{"compound": "clean, 2×1-reconstructed (001) face of silicon", "system": "band of the umbrella of SnH3 bonded to Ge (one mode per cell) at the reacting site after the step SnH4(g) → SnH3* + H* (at neighbouring atoms of two dimers in one row (bare Ge and bare Ge)), cell area 2.4 nm²", "method": "DFT (PBEsol)", "remark": "not checked against measurements; the product may have lower forms", "IR band intensity per simulation cell (electric field along the surface normal) [km/mol]": 140}